DFT results

Within DFT-PBEsol, the (11$\bar{2}$0) surface plane of trigonal Co3 Ir2 Rh1 (space group P3m1, No. 156) (6.6-Å-thick slab) is found to have a density of states within about 0.2 eV of the Fermi level of 1.304 states/eV per atom, a spin polarisation near the Fermi level of -25.81 % and a largest spin moment on one atom of 1.904 μB.
The (0001) surface plane of rhombohedral Lu2 O3 (space group R$\bar{3}$c, No. 167) (7.4-Å-thick slab) was studied in DFT-HSE06, where its surface energy equals 1.62 J/m2.
tetragonal Al1 Au2 Pd2 (space group I4/mmm, No. 139) was studied in SevenNet-0 (machine-learned potential) (remark: without LO-TO splitting), where its top optical phonon equals 281 cm-1.
The (100) surface plane of tetragonal Fe4 Ge2 Hf1 (space group P4$_{2}$/mnm, No. 136) (6.9-Å-thick slab) was studied in DFT-r2SCAN, where its density of states within about 0.2 eV of the Fermi level equals 0.460 states/eV per atom, its spin polarisation near the Fermi level equals -38.01 % and its largest spin moment on one atom equals 2.971 μB.
Within r2SCAN+rVV10, the (010) surface plane of monoclinic Cd3 Se3 Te1 Zn1 (space group Cm, No. 8) (8.6-Å-thick slab) (remark: doubtful: it includes the strain energy of another functional's geometry) is found to have a surface energy of 0.38 J/m2.
Within DFT-HSE06, the (001) surface plane of tetragonal Pd8 Pt1 (space group I4/mmm, No. 139) (5.8-Å-thick slab) is found to have a calculated band gap of 0.00 eV.
Within DFT-PBEsol, a neutral O vacancy (V$_{\mathrm{O}}$) (site 4 of 4) in α-NbO$_{2}$ (supercell of 48 atoms, under oxygen-rich conditions) is found to have a defect formation energy of 5.79 eV.
Sb substituting for Se in 2H-NbSe2 (space group P63/mmc) (1 in 36) was studied in rev-vdW-DF2 (remark: doubtful: the cells may differ in a second way, such as a distortion that only some of them made, so their differences needn't come from the stated change), where its density of states within about 0.4 eV of the Fermi level equals 0.717 states/eV per atom.
Within DFT-PBEsol, monoclinic Ag1 Pd10 Zn1 (space group C2/m, No. 12) is found to have a calculated band gap of 0.00 eV.
The (110) surface of Mg4Sn3 (space group Immm) (7.9 Å film) was studied in DFT-HSE06, where its work function equals 3.84 eV.
An ultrathin sheet of monoclinic Mo1 Nb1 Se2 Te2 (space group Cm, No. 8) (1-layer) was studied in SevenNet-l3i5 (machine-learned potential) (remark: doubtful: it includes the strain energy of another functional's geometry), where its energy of formation equals -0.54 eV/atom.
O substituting for N (site 2 of 3) in Mg3CrN4 (space group Pmn21) (1 in 16) was studied in DFT-PBEsol, where its calculated gap between filled and empty levels equals 0.000 eV.
NiAs-type NbS was studied in DFT-PBEsol, where its density of states within about 0.4 eV of the Fermi level equals 0.611 states/eV per atom.
Within DFT-PBEsol, tetragonal Al3 Pd1 Sr1 (space group I4mm, No. 107) is found to have an elastic constant C33 of 119.8 GPa, an elastic constant C44 of 42.03 GPa, a Poisson's ratio (Hill average) of 0.285, a longitudinal speed of sound in a polycrystal of 5.271 km/s, a transverse speed of sound in a polycrystal of 2.890 km/s and an elastic Debye temperature of 350.5 K.
The (100) surface plane of tetragonal Mg1 N4 W1 Zn2 (space group I$\bar{4}$2m, No. 121) (11.7-Å-thick slab) was studied in HISS, where its calculated band gap equals 1.73 eV.
Within DFT-r2SCAN, monoclinic Ba1 S1 Se5 Ta2 (space group Cm, No. 8) is found to have a hole mass (harmonic mean over directions) of 0.429 m_e.